Relaxed structures from a DFT study of the reaction Ti(N(CH3)2)2Cl2* → Ti(CH3NCH2)(N(CH3)2)Cl2* + H* on Al-terminated Al3Ti(110) precovered with 8.6 Cl per nm²

They can include metastable forms and reference structures, such as a clean host or a free molecule. Learned potentials proposed many of the starting structures, and made any amorphous part.

A slab (Al66Cl12Ti18), relaxed in rev-vdW-DF2 with the first 48 atoms held:
96
Lattice="10.842 0 0 -2.7105 12.9145 0 0 0 30" pbc="T T F"
Al 1.355 2.152 6
Al 4.066 2.152 6
Al 6.776 2.152 6
Al 9.487 2.152 6
Al -1.355 6.457 6
Al 1.355 6.457 6
Al 4.066 6.457 6
Al 6.776 6.457 6
Al -1.355 10.762 6
Al 1.355 10.762 6
Al 4.066 10.762 6
Al 6.776 10.762 6
Al 0 0 7.355
Ti 2.711 0 7.355
Al 5.421 0 7.355
Ti 8.132 0 7.355
Ti 0 4.305 7.355
Al 2.71 4.305 7.355
Ti 5.421 4.305 7.355
Al 8.132 4.305 7.355
Al 0 8.61 7.355
Ti 2.711 8.61 7.355
Al 5.421 8.61 7.355
Ti 8.131 8.61 7.355
Al 1.355 2.152 8.71
Al 4.066 2.152 8.71
Al 6.776 2.152 8.71
Al 9.487 2.152 8.71
Al -1.355 6.457 8.71
Al 1.355 6.457 8.71
Al 4.066 6.457 8.71
Al 6.776 6.457 8.71
Al -1.355 10.762 8.71
Al 1.355 10.762 8.71
Al 4.066 10.762 8.71
Al 6.776 10.762 8.71
Ti 0 0 10.066
Al 2.711 0 10.066
Ti 5.421 0 10.066
Al 8.132 0 10.066
Al 0 4.305 10.066
Ti 2.71 4.305 10.066
Al 5.421 4.305 10.066
Ti 8.132 4.305 10.066
Ti 0 8.61 10.066
Al 2.711 8.61 10.066
Ti 5.421 8.61 10.066
Al 8.131 8.61 10.066
Al 4.057 2.16 11.393
Al 6.779 2.159 11.398
Al 4.053 6.425 11.373
Al -1.339 6.492 11.361
Al 1.364 6.46 11.377
Al 6.785 6.454 11.441
Al -1.371 10.745 11.404
Al 6.796 10.738 11.412
Al 1.364 2.169 11.496
Al 9.478 2.165 11.503
Al 1.329 10.743 11.48
Al 4.094 10.737 11.487
Ti 5.411 4.279 12.723
Ti 0.004 4.353 12.71
Ti 2.714 0.018 12.776
Al 5.42 0.011 12.799
Ti 8.128 0.006 12.776
Al 2.715 4.353 12.836
Al 0.012 8.471 12.807
Ti 2.717 8.589 12.768
Ti 8.147 8.598 12.793
Al 8.132 12.847 12.816
Al 8.11 4.316 12.873
Al 5.439 8.479 12.862
Al 9.433 6.391 14.046
Al -0.965 10.722 14.015
Al 6.465 10.737 14.048
Al 4.036 2.249 14.08
Al 6.771 2.22 14.091
Al 4.129 6.379 14.056
Al 1.338 6.402 14.201
Al 6.763 6.318 14.276
Al 1.573 1.146 14.842
Cl -0.004 3.057 14.821
Cl 2.723 9.9 14.785
Al 9.242 1.125 14.852
Al 4.245 11.969 14.911
Al 1.143 12.089 14.96
Cl 8.187 9.643 15.235
Cl 2.968 6.333 16.017
Cl -0.326 6.691 16.029
Cl 2.961 2.419 16.239
Cl 7.869 2.429 16.228
Cl 6.79 6.452 16.446
Cl 5.451 10.706 16.36
Cl 0.033 10.791 16.422
Cl -0.006 0.379 16.451
Cl 2.748 12.76 16.515
